When the Al adatom defect in free-standing monolayer MoS2 (2H phase) is calculated with rev-vdW-DF2, the stable charge state at midgap Fermi level is 1 e. We ran DFT-HSE06 on the Cl_O defect in a-Ga-Zn-O (Ga/Zn = 1/2) (O site, d(Ga–O) = 1.83, 1.85 Å and d(Zn–O) = 1.99 Å in the defect-free cell) (remark: a learned potential made the glass; not checked against measurements; one site in one model; includes a lasting rearrangement of the glass) and found that its energy change on filling the oxygen vacancy from ½Cl2 (charge 0 before and +1 after, Fermi level at the conduction band edge, negative if favourable) is -1.58 eV and its energy change on filling the oxygen vacancy from ½Cl2 (charge +2 before and +1 after, Fermi level at the conduction band edge, negative if favourable) is -3.17 eV. When the elementary step SiI* + H* → HI* + Si* on CoSi(100) with mixed Co/Si termination is calculated with r²SCAN+rVV10//rev-vdW-DF2 (remark: the same calculation in rev-vdW-DF2 missed its lab check; the saddle is mainly another motion than the bond's breaking; the slab's lower magnetic state isn't used; the top lies below the separated reactants or products), the ΔE‡ from the separately adsorbed reactants is 1.20 eV. We ran ωB97M-V/C-PCM//B3LYP-D4 on the aqueous Ga(OH)2(H2O)-PH2 + HF reaction (Ga–P cleavage, GaP cluster model) (pathway other than the lowest located, new ligand first coordinates at the metal center, 6 additional waters treated explicitly, 1 molar etchant) (remark: this method missed its lab check; the metal has fewer neighbors than in many solids, so may react far more easily than its film; the metal may hold too few waters; ωB97M-V's barriers on metals are below measured ones) and found that its Gibbs free energy barrier at 25 °C (largest rise from the reactants or any preceding minimum) is 81.5 kJ mol⁻¹. When the elementary step acac* + CH3OH* -> Hacac* + CH3O* on the Rh(111) surface (Hacac: acetylacetone (enol), acac: acetylacetonate) is calculated with harmonic transition-state theory on rev-vdW-DF2 (remark: this method missed its lab check on barriers), the base-10 logarithm of the per-site reverse rate constant in s⁻¹ at 300 °C and unit coverages is 10.3. We ran HISS on interstitial F in amorphous InGaZnO4 of low density (5.53 g/cm³) (at a site where it rests at charge -1 as a fluoride ion, with F bonded to Zn at 1.96 Å, Zn at 2.09 Å, Zn at 2.18 Å, Fermi level at the conduction band minimum, against ½F2) (remark: a learned potential made the glass; not checked against measurements; one site in one model; includes a lasting rearrangement of the glass) and found that its ΔEf (charge -1) is -4.36 eV. We ran DFT-r2SCAN on O_i in hexagonal lanthanum sesquioxide (charge -2, atom: O with 6 La at 2.58 to 2.60 Å and 8 O at 2.65 to 3.07 Å, part of the defect) and found that its QTAIM atomic charge of O in the ground state is -1.34 e. When O on N's site next to a vacancy of N in Si2N2O (Cmc21) (charge -1, spin 1/2, about C1 symmetry, nucleus: N with 3 Si at 1.69 to 1.88 Å, 1.88 Å from the atom with the most spin) is calculated with DD-PBE0 on HSE06 geometries, the ¹⁴N Fermi contact hyperfine constant is 62.5 MHz, the axial part b of the ¹⁴N hyperfine interaction (A∥ = a_iso + 2b) is 2.65 MHz, the CQ(¹⁴N) is -2.10 MHz and the net spin within the atom's Voronoi cell is 0.075 electrons. When SiH4 on am-SiO2 with a surface OH concentration of 4.1×10¹⁴ cm⁻² (coverage 0.69 × 10¹⁴ cm⁻², molecular state) is calculated with r²SCAN+rVV10 (remark: this method missed its lab check; one small patch, and a learned potential made the glass; the surface is metastable, as it has a lower form), the adsorption energy (negative if bound) is -0.33 eV. When the reaction Ru(dmbd)(CO)2* + H2 → RuH(CO)2(dmbd·H)* (and then RuC8H12O2 leaves to the gas) on amorphous HfO2 slab with a coverage of 6.7 OH nm⁻², holding the Ru(dmbd)(CO)2 fragment left when Ru(dmbd)(CO)3 loses CO (A = 1.19 nm², P = 10 Pa) is calculated with transition-state theory on HSE06-D3(BJ)//r²SCAN+rVV10 (remark: not checked against measurements; an upper limit; one patch of a glass that a learned potential made; the precursor's own reaction is doubtful; the saddle may be that of another motion), the log10 of net reaction events per site per second at 150 °C, disregarding competing reactions is -5.1, the log10 of net reaction events per site per second at 250 °C, disregarding competing reactions is -3.0, the log10 of net reaction events per site per second at 350 °C, disregarding competing reactions is -1.6 and the log10 of net reaction events per site per second at 450 °C, disregarding competing reactions is -0.6. When AlN (wurtzite), Zn content 8.33% and Hf content 8.33% of cation sites ((0001)-oriented film at +3% biaxial strain, single Al40Zn4Hf4N48 special quasirandom structure) is calculated with r²SCAN+rVV10, the crystallographic density is 4.203 g/cm³, the effective polar phonon frequency (⊥ c) is 590 cm-1 and the effective polar phonon frequency along the c axis is 500 cm-1. When scission of surface-bound CH2CH into surface-bound CH2 and CH on the N/Ti termination of TiN(100) is calculated with optB88-vdW//rev-vdW-DF2 (remark: not checked against measurements), the ΔE of reaction with adsorbates at infinite separation is 1.79 eV. We ran B3LYP-D4/C-PCM with no outer waters on aqueous [Ru(C3H10N2)(H2O)4]³⁺ (octahedral, doublet, ligand bound by 2 amine N; ligand, in any protonation state: 1,3-diaminopropane) and found that its harmonic frequency of the highest-energy normal mode is 3793 cm-1. We ran HSE06 + Boltzmann transport with a constant mean free path on tungsten osmium boride (W2OsB2) (Pnnm, orthorhombic) (geometry optimized at the r²SCAN level, axis convention c < a < b) (remark: the same calculation in r2SCAN missed its lab check; the mean Hall coefficient's sign depends on the scattering that is assumed) and found that its ordinary Hall coefficient for B ∥ a and ωcτ ≪ 1 at 295 K (RH < 0 for electrons) is -0.124 ×10⁻¹⁰ m³/C, its ordinary low-field Hall coefficient RH for B ∥ b at 295 K (negative for electrons) is 0.348 ×10⁻¹⁰ m³/C, its low-field ordinary RH (295 K, H ∥ c) is 0.503 ×10⁻¹⁰ m³/C and its directionally averaged low-field Hall coefficient R0 at T = 295 K is 0.242 ×10⁻¹⁰ m³/C. We ran LAK + Landauer transport on Sc at the [1-10]-tilt Σ3 (111) symmetric grain boundary in bcc Mo (solute in place of Mo, solute density per area 5.82 nm⁻²) (remark: the same calculation in r2SCAN missed its lab check on pure metals' clean boundaries; may not be converged) and found that its segregation-induced change in GB specific resistance is 0.705 fΩ m², its AR is 1.51 fΩ m², its average probability of electron reflection is 63.7 % and its area-normalized Landauer conductance is 0.4216 ×10¹⁵ S/m². We ran PBE0-D3(BJ)//ωB97X-D3(BJ) on the gas-phase ion-pair formation e⁻ + CH2I → CHI⁺ + H⁻ + e⁻ (remark: not checked against measurements) and found that its thermochemical threshold at 0 K is 12.44 eV. When Rh on Cu(111) in pseudomorphic registry (3 ML film) is calculated with r²SCAN+rVV10, the E_vac − EF is 5.35 eV, the d_min(first layer–Cu_sub) is 2.64 Å, the QTAIM (Bader) charge per atom of the first layer is -0.08 e, the absolute Hirshfeld spin moment per atom of the top layer is 0.39 μB and the top-layer d-band center, εd − EF is -2.25 eV. When tungsten as a solute on the (111) face of copper (Fm-3m, cubic) (unreconstructed Cu(557), A steps ({100} microfacets), 12.4 Å wide terraces, 1 W atom per 7.6 Å of step edge, with respect to W replacing a first-layer Cu atom in the middle of the terrace) is calculated with RPBE on rescaled PBEsol geometries (remark: not checked against measurements), the relative energy of the solute on a step-edge Cu lattice site is 0.67 eV, the site energy for substitution of a top-layer Cu atom at the foot of the step is -0.25 eV, the energy of the adatom site at the step, with the extra Cu atom at its bulk chemical potential is 1.35 eV and the site energy as a terrace adatom (extra Cu atom referenced to the bulk) is 2.35 eV. When the elementary step Co(C2H5)Cl* + H* → CoCl* + C2H6* on Co(0001) is calculated with harmonic transition-state theory on optB88-vdW//rev-vdW-DF2 (remark: the same calculation in rev-vdW-DF2 missed its lab check on barriers; the saddle is only one stage's, and another may be higher; DFT didn't follow the whole path), the log₁₀(k1/s⁻¹), forward step, per site with θ = 1 for each adsorbed reactant, T = 200 °C is 6.3, the log₁₀(k1/s⁻¹), forward step, per site with θ = 1 for each adsorbed reactant, T = 300 °C is 7.6, the log₁₀(k1/s⁻¹), forward step, per site with θ = 1 for each adsorbed reactant, T = 400 °C is 8.5 and the base-10 logarithm of the per-site reverse rate constant in s⁻¹ at 300 °C and unit coverages is 7.2. We ran RPBE//rev-vdW-DF2 on P overlayer of adatoms on Si-terminated Mo3Si(110) (1.35 nm² of surface per periodic cell) (remark: not checked against measurements) and found that its average formation energy per adsorbate with respect to PH3 and H2 gases, 0.7 adsorbates/nm² is -0.97 eV, its average formation energy per adsorbate with respect to PH3 and H2 gases, 3.0 adsorbates/nm² is -0.97 eV, its average formation energy per adsorbate with respect to PH3 and H2 gases, 5.9 adsorbates/nm² is -0.66 eV, its average formation energy per adsorbate with respect to PH3 and H2 gases, 8.9 adsorbates/nm² is -0.55 eV, its average formation energy per adsorbate with respect to PH3 and H2 gases, 10.3 adsorbates/nm² is -0.45 eV and its average formation energy per adsorbate with respect to PH3 and H2 gases, 11.8 adsorbates/nm² is -0.34 eV. When monoclinic P21/c Hf0.5Zr0.5O2 with 6.25% cation-site Al doping and 1.56% of O sites vacant for charge compensation (Hf15Zr15Al2O63 SQS supercell, one configuration, matched to the polar phase's (111) plane at -2% biaxial strain, own lowest-energy orientation) is calculated with r²SCAN+rVV10 (remark: not checked against measurements; the polar phase is strongly distorted; the monoclinic phase is strongly distorted), the total energy relative to the ferroelectric orthorhombic (Pca2_1) film is 12.9 meV per formula unit. We ran HSE06 + Boltzmann transport with a constant mean free path on C15 CaPt2 (Fd-3m, cubic) (geometry optimized at the r²SCAN level) (remark: not checked against measurements) and found that its Δρ⊥/ρ0 (orbital, averaged over three axes, Bλ = 100 T·nm) is 1.7 %, its Δρ⊥/ρ0 (orbital, averaged over three axes, Bλ = 1000 T·nm) is 46 %, its orbital magnetoresistance with field parallel to current (average of three axes, B times mean free path = 100 T nm) is 1.2 % and its orbital magnetoresistance with field parallel to current (average of three axes, B times mean free path = 1000 T nm) is 27 %. We ran rev-vdW-DF2//r²SCAN+rVV10 on the removal of one surface atom as Ni(g) on nickel (100) surface, bare before adsorption, with 25.0 × 10¹⁴ H atoms/cm² adsorbed (simulation cell with a 0.96 nm² cross-section parallel to the surface) (remark: not checked against measurements; a rebuilt layer, which a real surface needn't reach; an upper bound; its electronic state is in doubt) and found that its energy cost of removal at the easiest site found, with any ligands abstracted from the surface is 5.37 eV. When the gas-phase dissociative electron attachment e⁻ + Se(SiMe3)Cl → Se(SiMe3) + Cl⁻ is calculated with ωB97M-V//ωB97X-D3(BJ) (remark: not checked against measurements), the thermochemical threshold at 0 K is -0.96 eV. When the gas-phase dissociative ionization e⁻ + W(CO)5 → W(CO)4⁺ + CO + 2 e⁻ is calculated with r²SCAN-D4//ωB97X-D3(BJ) (remark: not checked against measurements), the thermochemical threshold at 0 K is 10.44 eV. When Cu_Y in yttrium aluminum nitride (YAl3N4) (Cm, monoclinic) (atomically ordered alloy) is calculated with DD-RSH-CAM (remark: this method missed its lab check on levels), the emission FWHM at 300 K for electron capture in charge state 0 is 0.57 eV. When CrB-type YSi (Cmcm) (averaged over orientations, single crystal with fully diffuse surfaces) is calculated with RPBE + a Boltzmann size-effect model (remark: not checked against measurements; its bulk resistivity comes from a calculation that missed its lab check), the 295 K resistivity of a square nanowire, 5 nm × 5 nm cross-section is 117 μΩ-cm, the 295 K resistivity of a square nanowire, 10 nm × 10 nm cross-section is 78.7 μΩ-cm, the 295 K resistivity of a square nanowire, 20 nm × 20 nm cross-section is 59.7 μΩ-cm and the 295 K resistivity of a square nanowire, 50 nm × 50 nm cross-section is 48.9 μΩ-cm. We ran PBE0-D3(BJ)//ωB97X-D3(BJ) on the gas-phase addition pathway from MoO2I2 + SiH4 to Mo(SiH3O)(OH)I2 (remark: not checked against measurements) and found that its heat of reaction ΔH at 298 K is -87.5 kJ mol⁻¹. When the reaction H* + H* → H2(g) (recombinative desorption) at neighbouring atoms of two dimers in one row (Si-H and Si-H) on H-passivated Si(001)-(2×1) with a single P atom in the closest equivalent top-layer position that has no bond to the reaction site (P not H-terminated, 2.36 nm² slab cell) is calculated with rev-vdW-DF2//r²SCAN+rVV10 (remark: r2SCAN+rVV10 missed its lab check on barriers), the ΔE‡ is 2.09 eV, the Eb,rev referenced to the adsorbed products is -0.07 eV and the overall activation energy, largest rise from any state to a later one, with desorption included is 2.24 eV. We ran r²SCAN+rVV10 on the reaction Si-C + NH3 → Si-NH2 + H-C of one molecule with one Si-C bond in H-free amorphous silicon oxycarbide with 9 at.% C (Si42C10O64 model) (at a representative 1.97 Å Si–C bond, with the attacked Si coordinated by 3 O and 1 C, and the leaving C by 4 Si at 100°, 110° and 111° to that bond) (remark: barely checked against measurements; the glass is a bond-switching model; other bonds change too; probably about 0.2 eV too low, to judge by coupled cluster on molecules; includes the molecule's move from another atom, where it may react more easily) and found that its barrier height from the molecule's lowest-energy configuration adjacent to the bond is 1.95 eV. When an In atom (neighbours O at 2.05, 2.22, 2.33, 2.44 and 2.63 Å; H at 1.70 Å; nearest metal Zn at 3.05 Å; 1.7 Å from the defect) at interstitial H (charge -1; as H on metal; nearest metals In at 1.7 Å, Ga at 1.9 Å, Zn at 2.9 Å, Ga at 3.0 Å and Ga at 3.2 Å) in amorphous In-Ga-Zn-O (In:Ga:Zn = 3:1:2) is calculated with LAK on r²SCAN geometries (remark: such values missed their lab check, which had only other elements; a learned potential made the glass; usually not the lowest form at this charge), the quadrupole coupling constant C_Q of ¹¹⁵In is -571 MHz and the ηQ is 0.28. We ran r²SCAN+rVV10 on GaN (wurtzite), Mg content 8.33% and Si content 8.33% of cation sites ((0001)-oriented film at 0% biaxial strain, single Ga40Mg4Si4N48 special quasirandom structure) (remark: not checked against measurements) and found that its kt^2 is 1.8 %.